[HSE06] w-aluminum nitride, Zr substitutional on Al (ZrAl), charge -1, spin 1, about C3v symmetry, nucleus: N with 4 Al at 1.92 to 1.93 Å and 1 Zr at 2.66 Å, 2.66 Å from the atom with the most spin: net p spin on the atom (in its PAW sphere) = 0.006 electrons
[HSE06] hafnium oxide (HfO2) (space group Pca2_1, no. 29), Sc–N complex (ScHf–NO), charge +3, spin 1/2, on the O site with 3 Hf at a mean 2.10 Å, about C1 symmetry, nucleus: O with 1 N at 1.35 Å, 1 Sc at 2.27 Å and 2 Hf at 2.30 to 2.43 Å, 1.35 Å from the atom with the most spin (remark: the electron may be partly the host's own): net p spin on the atom (in its PAW sphere) = 0.108 electrons
[HSE06] α-alumina (space group R-3c, no. 167), Ga–Ca complex (GaAl–CaAl), charge 0, spin 1/2, about C1 symmetry, nucleus: O with 4 Al at 1.86 to 1.99 Å, 2.56 Å from the atom with the most spin: net p spin on the atom (in its PAW sphere) = 0.033 electrons
[HSE06] α-gallium nitride, Li–Ge complex (LiGa–GeGa), charge 0, spin 1/2, about Cs symmetry, nucleus: N with 4 Ga at 1.95 Å, 2.99 Å from the atom with the most spin: net p spin on the atom (in its PAW sphere) = 0.034 electrons
[HSE06] m-zirconia, Ga–Ga complex (GaZr–GaZr), charge -1, spin 1/2, about C1 symmetry, nucleus: O with 4 Zr at 2.15 to 2.29 Å, 2.85 Å from the atom with the most spin (remark: this charge is never the stable one): net p spin on the atom (in its PAW sphere) = 0.013 electrons